DFT results

[hybrid DFT (HSE06)] m-ZrO2, Ga_Zr, charge +1, spin 1, about C1 symmetry, nucleus: O with 1 Ga at 2.13 Å and 2 Zr at 2.28 to 2.36 Å, with the most spin (remark: a lower, rearranged state exists): net p spin on the atom (in its PAW sphere) = 0.708 electrons
[hybrid DFT (HSE06)] ZnO, N_O-Ag_Zn, charge +3, spin 1/2, about Cs symmetry, nucleus: O with 3 Zn at 1.93 to 2.02 Å and 1 Ag at 2.00 Å, 3.11 Å from the atom with the most spin, mean of 2 alike: principal ¹⁷O hyperfine value (smallest in size) = -4.47 MHz, principal ¹⁷O hyperfine value (middle in size) = -4.83 MHz, principal ¹⁷O hyperfine value (largest in size) = 17.8 MHz, core-polarization part of the isotropic ¹⁷O hyperfine coupling = -6.68 MHz